Formula, Symmetry, Case, Method, Remark, Result, experimental value
Sn₂PbBaO₆, I4̄2m, -, SevenNet-0 (machine-learned potential), -, highest zone-center phonon frequency of the computed cell 697.0 cm⁻¹, -
Pd₃NiPt₄Si₈, Pm, -, AM05, doubtful: it includes the strain energy of another functional's geometry, ΔEf -0.69 eV per atom, -
ZnHg₂Cd₂Te₅, R3m, -, Stillinger-Weber (force field), without LO-TO splitting, highest phonon wavenumber at q = 0 (without LO–TO splitting) 260 cm⁻¹, -
CoRuSi₂, P2₁, -, GGA-PBE, doubtful: it includes the strain energy of another functional's geometry, ΔEf -0.52 eV per atom, -
AlGaS₃(010), Cm, 7.2 Å film, HSE06@PBE, -, valence band maximum below the vacuum level 6.21 eV, -
MgCaSi(112̄0), P6̄m2, 11.4 Å film, vdW-DF-C09, -, "near-Fermi-level density of states (DOS, window half-width ≈ 0.2 eV) 0.545 states/eV per atom", -
NbTiSi₄(110), F222, 8.3 Å film, revPBE, -, vacuum work function 4.02 eV, -
Pb₂Sn₂SeS₃, I4/mmm, -, GGA-PBE, doubtful: it includes the strain energy of another functional's geometry, mixing energy relative to SnPbSe₂ and SnPbS₂ in the P4/mmm structure 4.030 meV per atom, -
TaSi₃C₄, P3m1, -, GGA-PBE, -, calculated energy band gap 0.00 eV, -
SnGe, F-43m, "(110) surface, 8.6 Å film, hydrogen-capped", GGA-PBE, -, EA 3.53 eV, -
HfSTe, -, "Bi substituting for Te in a sheet, 25% Bi", GGA-PBE, doubtful, vacuum work function 4.73 eV, -
rock salt MgO(110), -, 10.4 Å film, r²SCAN, -, surface formation energy 2.49 J/m2, "MgO (Fm-3m): mean surface energy 1 J/m² (298 K, in vacuum or inert gas)"
AgInTe2, R3m, "(11-20) surface, 9.3 Å film", GGA-PBE, -, EA 4.46 eV, -
Pt₂BaS₃, P4₁2₁2, "yttrium at the barium position (YBa), 1 in 4", PW91, doubtful: it includes the strain energy of another functional's geometry, substitution energy 1.55 eV, -
Sn₂MgBr₆, P3̄1m, -, GGA-PBEsol, doubtful, mean electronic dielectric constant ε∞ 5.512; directionally averaged long-wavelength refractive index 2.348, -
Ga₂Li₂SiGe, P4̄m2, -, GGA-PBEsol, doubtful, mean distance to the closest neighbouring atom 2.556 Å; average bond length from Si to its 4 closest atoms 2.547 Å, -
CdLi₄P₂(112̄0), R3̄m, 8.7 Å film, HSE06@PBE, -, EA 3.09 eV, -
Zr₄HfC₂N₃, Cm, "neutral zirconium vacancy (VZr) (site 1 of 4), 30-atom cell", rev-vdW-DF2, -, "near-Fermi-level density of states (DOS, window half-width ≈ 0.4 eV) 0.215 states/eV per atom", -
Ge3Si3N8, Imm2, "Sb substituting for Si (6-fold site), 1 in 6", r²SCAN, doubtful: it includes the strain energy of another functional's geometry, substitution energy 6.28 eV, -
AlY₂InN₄(112̄0), P3m1, 7.2 Å film, RPBE, -, EA 1.98 eV, -
ZrHfGeSiO8, Pmmm, -, PW91, -, me* 0.32 m_0, -
Bi₂PbSe₄, R3̄m, -, rev-vdW-DF2, -, me* 0.13 m_0, -
diamond-cubic Ge(111), Fd3̄m, "9.9 Å film, hydrogen-capped", r²SCAN, doubtful: it includes the strain energy of another functional's geometry, E_surf with the bulk solid and H₂ molecules as reference states 0.313 J/m2, -
GaInNAs, P3m1, "neutral nitrogen vacancy (VN), 36-atom cell, from the pure elements", GGA-PBEsol, -, formation enthalpy 1.20 eV, -